crystal; symmetry; theory; result
Rb2KUBr8; P2/m; r²SCAN+U shifted to the HSE06 gap; "refractive index at 589 nm (along b) 1.56; refractive index at 589 nm (at 32° from a) 1.60; refractive index at 589 nm (at 38° from c) 1.73"
C7H5KO5S; P-1, no. 2; r²SCAN+rVV10 shifted to the HSE06 gap; "refractive index at 589 nm (at 38° from b) 1.54; refractive index at 589 nm (at 28° from a) 1.84; refractive index at 589 nm (at 17° from c) 1.93"
InSnVCl6; P312, no. 149; r²SCAN+U+rVV10 shifted to the HSE06 gap; "refractive index at 589 nm (across c) 1.59; refractive index at 589 nm (along c) 2.11"
C16H14Cl2Mo2N6O5; P-1; r²SCAN+rVV10 shifted to the HSE06 gap; "refractive index at 589 nm (at 24° from c) 1.77; refractive index at 589 nm (at 7° from b) 1.97; refractive index at 589 nm (at 27° from a) 2.18"
NiAlS2; I212121; r²SCAN shifted to the HSE06 gap; "refractive index at 589 nm (along a) 5.42; refractive index at 589 nm (along b) 3.17; refractive index at 589 nm (along c) 5.83"
C16H12Cl2HgN4O2; P-1, no. 2; r²SCAN+rVV10 shifted to the HSE06 gap; "refractive index at 589 nm (at 33° from a) 1.66; refractive index at 589 nm (at 20° from c) 1.94; refractive index at 589 nm (at 21° from b) 2.38"
LiBaMoN3; Cmcm; r²SCAN shifted to the HSE06 gap; "refractive index at 589 nm (along a) 3.39; refractive index at 589 nm (along b) 2.87; refractive index at 589 nm (along c) 3.39"
Ni2Fe3V(PO4)6; R3, no. 146; r²SCAN+U shifted to the HSE06 gap; "refractive index at 589 nm (across c) 2.07; refractive index at 589 nm (along c) 2.03"
Li2AgSbS4; I-4; r²SCAN shifted to the HSE06 gap; "refractive index at 589 nm (across c) 2.41; refractive index at 589 nm (along c) 2.53"
Li3CuAt4; I-42m, no. 121; r²SCAN shifted to the HSE06 gap + SOC; "refractive index at 589 nm (across c) 2.13; refractive index at 589 nm (along c) 2.12"
KTlAg2Br6; R3, no. 146; r²SCAN+rVV10 shifted to the HSE06 gap; "refractive index at 589 nm (across c) 2.07; refractive index at 589 nm (along c) 2.08"
LiBaAlBi2; I-4m2, no. 119; r²SCAN+rVV10 shifted to the HSE06 gap; "refractive index at 589 nm (across c) 4.05; refractive index at 589 nm (along c) 4.19"
C15H14INO; P2_1, no. 4; r²SCAN+rVV10 shifted to the HSE06 gap; "refractive index at 589 nm (at 39° from a) 1.77; refractive index at 589 nm (along b) 1.96; refractive index at 589 nm (at 51° from c) 2.18"
Dy3NiAlS7; P6_3, no. 173; r²SCAN shifted to the HSE06 gap; "refractive index at 589 nm (across c) 2.57; refractive index at 589 nm (along c) 2.62"
C20H30Br2Th; Fmm2, no. 42; r²SCAN+rVV10 shifted to the HSE06 gap; "refractive index at 589 nm (along a) 1.81; refractive index at 589 nm (along b) 1.73; refractive index at 589 nm (along c) 1.78"
RbMgNiCl6; C2, no. 5; r²SCAN+U+rVV10 shifted to the HSE06 gap; "refractive index at 589 nm (along b) 1.00; refractive index at 589 nm (at 38° from a) 1.15; refractive index at 589 nm (at 35° from c) 1.66"
ZnP4; P41212; r²SCAN shifted to the HSE06 gap; "refractive index at 589 nm (across c) 3.99; refractive index at 589 nm (along c) 3.88"
RbAuThTe3; Cmcm, no. 63; r²SCAN+rVV10 shifted to the HSE06 gap; "refractive index at 589 nm (along a) 3.46; refractive index at 589 nm (along b) 3.14; refractive index at 589 nm (along c) 3.45"
Tl2ZrI2Cl4; C2/m; r²SCAN+rVV10 shifted to the HSE06 gap; "refractive index at 589 nm (at 3° from a) 2.27; refractive index at 589 nm (along b) 2.28; refractive index at 589 nm (nearly perpendicular to the ab plane) 2.32"
Ag2TeBr6; R-3, no. 148; r²SCAN+rVV10 shifted to the HSE06 gap; "refractive index at 589 nm (across c) 2.71; refractive index at 589 nm (along c) 2.61"
SrCoRuO5; C2/c, no. 15; r²SCAN+U shifted to the HSE06 gap; "refractive index at 589 nm (at 33° from c) 2.86; refractive index at 589 nm (along b) 3.01; refractive index at 589 nm (at 55° from a) 3.10"
TlMn2Cl5; Cmcm; r²SCAN+U+rVV10 shifted to the HSE06 gap; "refractive index at 589 nm (along a) 1.98; refractive index at 589 nm (along b) 1.95; refractive index at 589 nm (along c) 1.97"
ScSnMoO6; P4_2nm, no. 102; r²SCAN+U shifted to the HSE06 gap; "refractive index at 589 nm (across c) 2.42; refractive index at 589 nm (along c) 2.49"
C12H13N7O3; P-1, no. 2; r²SCAN+rVV10 shifted to the HSE06 gap; "refractive index at 589 nm (at 32° from a) 1.50; refractive index at 589 nm (at 29° from b) 1.95; refractive index at 589 nm (at 31° from c) 1.97"
Na2NiVS4; P-1, no. 2; r²SCAN shifted to the HSE06 gap; "refractive index at 589 nm (at 20° from c) 2.31; refractive index at 589 nm (at 26° from b) 2.50; refractive index at 589 nm (along a) 2.94"
CsRbTiS3; C2/m, no. 12; r²SCAN+rVV10 shifted to the HSE06 gap; "refractive index at 589 nm (along b) 2.00; refractive index at 589 nm (at 7° from a) 2.20; refractive index at 589 nm (nearly perpendicular to the ab plane) 2.23"
C13H17BrO3; P21; r²SCAN+rVV10 shifted to the HSE06 gap; "refractive index at 589 nm (along b) 1.61; refractive index at 589 nm (at 32° from a) 1.71; refractive index at 589 nm (at 11° from c) 2.02"
Cs4Au2O; C2/m; r²SCAN shifted to the HSE06 gap; "refractive index at 589 nm (at 18° from a) 2.23; refractive index at 589 nm (along b) 2.26; refractive index at 589 nm (at 43° from c) 2.35"
SrGa4Se7; Pmn21; r²SCAN+rVV10 shifted to the HSE06 gap; "refractive index at 589 nm (along a) 2.78; refractive index at 589 nm (along b) 2.70; refractive index at 589 nm (along c) 2.65"
K2Cu(SeO4)2·6H2O; P21/c; r²SCAN shifted to the HSE06 gap; "refractive index at 589 nm (at 25° from a) 1.51; refractive index at 589 nm (along b) 1.51; refractive index at 589 nm (at 12° from c) 1.52"
CaYCuTe2S; Cmcm; r²SCAN shifted to the HSE06 gap; "refractive index at 589 nm (along a) 3.41; refractive index at 589 nm (along b) 3.47; refractive index at 589 nm (along c) 3.19"
TlAcTeO6; P-31c, no. 163; r²SCAN shifted to the HSE06 gap; "refractive index at 589 nm (across c) 1.99; refractive index at 589 nm (along c) 1.92"